Computed values

transition-state theory on rev-vdW-DF2//r2SCAN+rVV10 (no better than guessing on published processes) run on clean (110) surface of molybdenum in comparison with amorphous HfO2 bearing 6.7 OH per square nanometer, initial uptake of tetrakis(tert-butoxo)hafnium with no inhibitor, P_prec = 10 Pa (remark: this method missed its lab check on sticking probabilities; first steps on ideal surfaces, not a film's selectivity; one patch of a glass that a learned potential made; this approach missed its lab check on selectivity; uptake on Mo(110) may be too high) finished: orders of magnitude by which uptake on Mo(110) is faster than on HfO2 at 150 °C = 0.0, orders of magnitude by which uptake on Mo(110) is faster than on HfO2 at 250 °C = 0.0, orders of magnitude by which uptake on Mo(110) is faster than on HfO2 at 350 °C = 0.3